NbAl₃ (I4/mmm, #139), Sb diffusion by exchange with a vacancy, on Al's site, paired with a vacancy of Al
functional: PBEsol on r2SCAN geometries
remark: not checked against measurements; activation energies built on it missed their lab check
Em in the (001) plane: 1.04 eV
Em (3D), upper bound: 1.95 eV
maximum saddle-point energy of the dopant-moving jumps, with the lowest dopant–vacancy pair as zero: 1.03 eV

IrSi (Pnma, #62), Co diffusion by exchange with a vacancy, on Si's site, paired with a vacancy of Si, axes b < a < c
functional: optB86b-vdW on r2SCAN geometries
remark: not checked against measurements; an upper bound; activation energies built on it missed their lab check
activation energy for migration in the [010] direction: 0.65 eV
Em (3D), upper bound: 1.60 eV
maximum saddle-point energy of the dopant-moving jumps, with the lowest dopant–vacancy pair as zero: 0.39 eV

NbN (P-6m2, #187), Ge hopping between interstitial positions
functional: RPBE on r2SCAN geometries
remark: not checked against measurements
Em in the (001) plane: 2.43 eV
Em (3D), upper bound: 3.65 eV
transition-state solution energy of Ge, highest saddle, vs. elemental bulk Ge: 11.54 eV
energy of the true interstitial relative to the lowest-energy configuration, in which it occupies a host site: 1.76 eV
activation energy for migration as a true interstitial, with no stop on a host atom's site: 1.70 eV

zinc-blende AlAs, Zn hopping between interstitial positions, path: the lowest for long-range travel, charge +2
functional: HSE06
remark: not checked against measurements
migration energy barrier: 0.61 eV
ΔVm (> 0 if the migration barrier rises under compression): 0.6 Å3
biaxial strain sensitivity of the activation energy for migration, (001) plane, tension positive: -3 meV/%
lower limit over orientations of the slope of hopping barrier versus tensile strain, uniaxial loading along [110]: -7 meV/%
(∂Em/∂ε)_max over orientations, uniaxial stress along [110], tension positive: 4 meV/%